Simulation summary

[PET-MAD-S 1.6 (machine-learned potential)] MgCuP in P63mc: mean atomic volume = 14.7 Å³/atom
[PBEsol] Ba4As2Se in Fd-3m, #227: mean atomic volume = 44.2 Å³/atom
[HSE06] CuAgAl2S2Te2 in P1, #1: mean atomic volume = 24.1 Å³/atom
[r2SCAN] La8Sb5S3 in R-3m: mean atomic volume = 31.6 Å³/atom